Calculated properties

* ordered Ta0.5Nb0.5P in #44: revPBE calculated band gap 0.00 eV
* SnO2 in #137, on the lattice of ZrO2: GW (G₀W₀@PBE) calculated band gap 1.86 eV [experimental value: SnO2 (P42/mnm): band gap 3.7 eV (n-type)]
* K2Na2OI2 in #139, +3.6% biaxial strain in the (001) plane: GGA-PBEsol mean biaxial stress (tension positive) 0.908 GPa
* GdTaO4 in #13, +3% biaxial strain in the (001) plane, other dimensions held: GGA-PBEsol max. atomic spin moment ms 6.788 Bohr magnetons, ΔE vs. the undeformed cell 20.75 meV atom⁻¹, mean biaxial stress (tension positive) 8.594 GPa